ωB97M-V//ωB97X-D3(BJ) run on gas-phase dissociation Rh(MeCp)(CO)⁺ → Rh(CO)⁺ + MeCp (remark: not checked against measurements) finished: fragmentation energy at 0 K = 3.93 eV
ωB97M-V//ωB97X-D3(BJ) run on gas-phase dissociation SiH2(C2H4)⁻ (rearranged) → SiH(C2H4) + H⁻ (remark: not checked against measurements; the ion is at best metastable) finished: fragmentation energy at 0 K = 2.64 eV